compound & symmetry & functional & ratio of absorption cross-section to particle volume for a small sphere suspended in water at wavelengths of 400 to 700 nm [μm²/μm³] & ratio of absorption cross-section to particle volume for a small sphere suspended in water at wavelengths of 700 to 1350 nm [μm²/μm³] \\
\hline
NaCuTeSe$_3$ & P2$_1$/m, No. 11 & r2SCAN+rVV10 & 10 & 2.3 \\